Simulation summary

* gallium(III) nitride, complex of a vacancy on the gallium sublattice and a hydrogen interstitial (V(Ga)–H(i)), charge +1, spin 3/2, about Cs symmetry, nucleus: H with 1 N at 1.02 Å, part of the defect, 2.7 Å from the atom with the most spin: DD-PBE0 on HSE06 geometries (remark: a state with opposed spins is lower; the ground state is unsure) isotropic ¹H hyperfine coupling a 0.26 MHz, axial ¹H hyperfine coupling b (A∥ = a + 2b) 1.63 MHz, net spin on the atom (in its Voronoi cell) 0.039 electrons
* α-aluminium oxide (space group R-3c), complex of a vacancy on the aluminum sublattice and a hydrogen interstitial (V(Al)–H(i)), charge 0, spin 1, about C1 symmetry, nucleus: H with 1 O at 0.98 Å, part of the defect, 3.22 Å from the atom with the most spin: DD-PBE0 on HSE06 geometries (remark: the ground state is unsure) isotropic ¹H hyperfine coupling a -0.28 MHz, axial ¹H hyperfine coupling b (A∥ = a + 2b) 2.89 MHz, net spin on the atom (in its Voronoi cell) 0.004 electrons
* diamond cubic Si (space group Fd-3m), Pd on Si's site next to interstitial H, charge 0, spin 1/2, about C1 symmetry, nucleus: H with 1 Pd at 1.66 Å and 1 Si at 1.70 Å, part of the defect, 2.57 Å from the atom with the most spin: DD-PBE0 on HSE06 geometries isotropic ¹H hyperfine coupling a -13.1 MHz, axial ¹H hyperfine coupling b (A∥ = a + 2b) -2.68 MHz, net spin on the atom (in its Voronoi cell) 0.023 electrons
* hafnium dioxide (space group Pca21), complex of a hydrogen interstitial and a hydrogen interstitial (H(i)–H(i)), charge +1, spin 1/2, about C1 symmetry, nucleus: H with 1 O at 0.97 Å and 2 Hf at 2.44 to 2.45 Å, part of the defect, 2.9 Å from the atom with the most spin: DD-PBE0 on HSE06 geometries (remark: this charge is never the stable one; the electron may be partly the host's own) isotropic ¹H hyperfine coupling a -0.02 MHz, axial ¹H hyperfine coupling b (A∥ = a + 2b) 2.02 MHz, net spin on the atom (in its Voronoi cell) 0.003 electrons
* 4H-silicon carbide, complex of a vacancy on the carbon sublattice and a hydrogen interstitial (V(C)–H(i)), 4H polytype, charge 0, spin 1/2, on the quasi-cubic site of C, about Cs symmetry, nucleus: H with 2 Si at 1.56 to 1.75 Å, part of the defect, 1.75 Å from the atom with the most spin: PBEsol on HSE06 geometries isotropic ¹H hyperfine coupling a -30.6 MHz, axial ¹H hyperfine coupling b (A∥ = a + 2b) 17.3 MHz, net spin on the atom (in its Voronoi cell) 0.140 electrons
* diamond (carbon), hydrogen interstitial (H(i)), charge 0, spin 1/2, about D3d symmetry, nucleus: H with 2 C at 1.13 Å, part of the defect, 1.13 Å from the atom with the most spin: HSE06 isotropic ¹H hyperfine coupling a -119 MHz, axial ¹H hyperfine coupling b (A∥ = a + 2b) 78.7 MHz, net spin on the atom (in its Voronoi cell) 0.113 electrons, net s spin on the atom (in its PAW sphere) -0.023 electrons, net p spin on the atom (in its PAW sphere) 0.063 electrons
* bixbyite indium sesquioxide, complex of a hydrogen interstitial and a native oxygen interstitial (H(i)–O(i)), charge 0, spin 1/2, about C1 symmetry, nucleus: H with 1 O at 0.98 Å, part of the defect, 3.44 Å from the atom with the most spin: PBEsol on HSE06 geometries (remark: this charge is never the stable one) isotropic ¹H hyperfine coupling a 0.85 MHz, axial ¹H hyperfine coupling b (A∥ = a + 2b) 1.54 MHz, net spin on the atom (in its Voronoi cell) 0.001 electrons
* hafnium orthosilicate (space group I41/amd), complex of nitrogen at the oxygen position and a hydrogen interstitial (N(O)–H(i)), charge +1, spin 1/2, about C1 symmetry, nucleus: H with 1 N at 1.03 Å and 1 Hf at 2.55 Å, part of the defect, 1.03 Å from the atom with the most spin: HSE06 (remark: this charge is never the stable one) isotropic ¹H hyperfine coupling a -46.9 MHz, axial ¹H hyperfine coupling b (A∥ = a + 2b) 25.7 MHz, net spin on the atom (in its Voronoi cell) 0.033 electrons, net s spin on the atom (in its PAW sphere) -0.011 electrons, net p spin on the atom (in its PAW sphere) 0.005 electrons
* beta-Ga2O3 (space group C2/m), N on O's site next to interstitial H, charge +1, spin 1/2, on the O site with 3 Ga at a mean 1.87 Å, about C1 symmetry, nucleus: H with 1 O at 1.05 Å, part of the defect, 3.29 Å from the atom with the most spin: DD-PBE0 on HSE06 geometries (remark: this charge is never the stable one) isotropic ¹H hyperfine coupling a 0.05 MHz, axial ¹H hyperfine coupling b (A∥ = a + 2b) 1.96 MHz, net spin on the atom (in its Voronoi cell) 0.000 electrons
* sinoite (disilicon dinitride oxide), complex of carbon at the nitrogen position and a hydrogen interstitial (C(N)–H(i)), charge -1, spin 1/2, about C1 symmetry, nucleus: H with 1 C at 1.76 Å and 1 Si at 1.80 Å, part of the defect and with the most spin: r2SCAN on HSE06 geometries (remark: this charge is never the stable one) isotropic ¹H hyperfine coupling a 588 MHz, axial ¹H hyperfine coupling b (A∥ = a + 2b) 12.9 MHz, net spin on the atom (in its Voronoi cell) 0.353 electrons
* zinc-blende SiGe, complex of a vacancy on the silicon sublattice and a hydrogen interstitial (V(Si)–H(i)), an ordered alloy, charge -2, spin 1/2, about Cs symmetry, nucleus: H with 1 Ge at 1.54 Å, part of the defect, 2.69 Å from the atom with the most spin: HSE06 isotropic ¹H hyperfine coupling a -0.88 MHz, axial ¹H hyperfine coupling b (A∥ = a + 2b) -1.81 MHz, net spin on the atom (in its Voronoi cell) 0.033 electrons
* rutile GeO2 (space group P42/mnm), N on O's site next to interstitial H, charge +1, spin 1/2, about Cs symmetry, nucleus: H with 1 O at 0.99 Å, part of the defect, 2.85 Å from the atom with the most spin: r2SCAN on HSE06 geometries isotropic ¹H hyperfine coupling a 1.04 MHz, axial ¹H hyperfine coupling b (A∥ = a + 2b) 2.86 MHz, net spin on the atom (in its Voronoi cell) 0.000 electrons